Computed values

BaP3 in P21/c | r²SCAN+rVV10 | average volume per atom: 25.0 A^3/atom
cubic Ba2LaSbO6 in Fm-3m, no. 225 | DFT-HSE06 | formation energy from the elements: -2.66 eV per atom